Calculated properties

At the DFT (PBEsol) level, neutral Cu_i in Si-I (32-atom supercell, referenced to the pure elements) shows a formation enthalpy of 1.31 eV. At the PET-OMat-S (machine-learned potential) level, neutral V_Pb (next to 6 S) in trigonal SnPb2S2Se (P3m1, trigonal) (+1% biaxial (0001) strain, 24-atom supercell, elemental reference states) shows a formation enthalpy of 1.21 eV.